DFT results

r²SCAN predicts that LuSc2N3 [#71] (ε = +2.4% along [001], all other strain components zero) has an energy relative to the unstrained cell of 8.176 meV/atom and a uniaxial stress, positive in tension of 9.467 GPa.